Simulation summary

HISS predicts that the (100) surface plane of In4PAs3 (Pmn2_1, No. 31) (6.4 Å film) has an ionization potential of 5.6 eV.

vdW-DF-cx gives the (010) surface plane of TlF3 (Pnma, No. 62) (3.5 Å film) an ionization potential of 9.4 eV.

DFT-HSE06 gives the (010) surface of Ag2AuGaF6 (C2/m) (17.1 Å film) an ionization potential of 7.5 eV.

DFT-HSE06 predicts that the (110) surface plane of BaAs2Te2Se6 (P-1, No. 2) (13.0 Å film) has an ionization potential of 5.3 eV.

r²SCAN+rVV10 gives the (010) surface of Pb3CdSeTe3 (Amm2) (22.0 Å film) an ionization potential of 4.8 eV.

MGGAC gives the (100) surface plane of RbKS (Pnma, No. 62) (12.2 Å film) an ionization potential of 2.7 eV.

DFT (LDA) predicts that the (100) surface plane of YSc4N5 (I4/m, No. 87) (3.6 Å film) has an ionization potential of 3.9 eV.

HISS gives the (11-20) surface of CsMnBiCl6 (P312) (13.7 Å film) an ionization potential of 7.9 eV.

DFT-HSE06 predicts that the (100) surface plane of PbSnO3 (C2/m, No. 12) (12.6 Å film) has an ionization potential of 7.3 eV.

DFT-PBEsol gives the (001) surface plane of Ba5Sb4 (Cmce, No. 64) (4.5 Å film) an ionization potential of 2.7 eV.

r²SCAN+D3(BJ) gives an atomically thin sheet of GaGeSe (R-3m, No. 166) (1 layer) an ionization potential of 5.1 eV.

MS0 gives an atomically thin sheet of Zr3TiS8 an ionization potential of 6.7 eV.

HLE16 gives the (001) surface plane of β-LiAlH4 (10.4 Å film) an ionization potential of 7.9 eV.

mBEEF predicts that the (110) surface plane of SnGe3 (I-42d, No. 122) (10.4 Å film, hydrogen-capped) has an ionization potential of 4.8 eV.

LAK predicts that a neutral Si-on-In antisite in a sheet of InSiS3 (30-atom cell) (remark: doubtful) has an ionization potential of 5.0 eV.

DFT-r2SCAN gives the (110) surface plane of PbZrF6 (Cmme, No. 67) (9.3 Å film) an ionization potential of 8.8 eV.

DFT (LDA) predicts that the (110) surface of MgZrN2 (I41/amd) (4.7 Å film) has an ionization potential of 4.0 eV.

DFT-HSE06 gives the (11-20) surface plane of CsRbZn2P2 (P-3m1, No. 164) (8.1 Å film) an ionization potential of 3.7 eV.

DFT (LDA) predicts that the (010) surface of Cu2ZnSiS3Te (Cm) (7.5 Å film) has an ionization potential of 5.6 eV.

DFT-r2SCAN gives the (010) surface plane of Mg2CdTe3 (Cc, No. 9) (13.7 Å film) an ionization potential of 6.0 eV.

PBEsol+D3(BJ) predicts that the (010) surface plane of Be2HgZnSe4 (Cm, No. 8) (9.7 Å film) has an ionization potential of 5.6 eV.

HISS gives the (100) surface plane of K3VO4 (I-42m, No. 121) (5.6 Å film) an ionization potential of 5.2 eV.

DFT-r2SCAN predicts that the (110) surface of Ta2SnO6 (C2/m) (10.6 Å film) has an ionization potential of 7.3 eV.

LAK gives the (010) surface plane of Pb2HgS3 (C2/m, No. 12) (14.8 Å film) an ionization potential of 5.2 eV.

r²SCAN+rVV10+SOC gives the (100) surface plane of Y3PSb2 (I4/mmm, No. 139) (4.2 Å film) an ionization potential of 4.3 eV.

DFT-PBEsol predicts that the (11-20) surface plane of BeZn2SeTe2 (P3m1, No. 156) (8.2 Å film) has an ionization potential of 5.4 eV.

HISS predicts that the (100) surface plane of K2CdCl4 (C2/m, No. 12) (22.9 Å film) has an ionization potential of 7.5 eV.

DFT-r2SCAN predicts that an atomically thin sheet of HfTiSnS6 (remark: doubtful) has an ionization potential of 6.7 eV.

TM predicts that the (010) surface plane of BiTaO4 (Cm, No. 8) (7.9 Å film) has an ionization potential of 6.4 eV.

DFT (LDA) predicts that the (11-20) surface plane of BiGaO3 (R-3, No. 148) (10.3 Å film) has an ionization potential of 6.2 eV.

DFT-r2SCAN predicts that a (11-20)-oriented film of MgCN2 (about 8 Å thick, with Ba for the outermost Mg) has an ionization potential of 2.7 eV.

DFT-r2SCAN gives the (100) surface of SnGeSSe (Pmmn) (8.0 Å film) an ionization potential of 4.8 eV.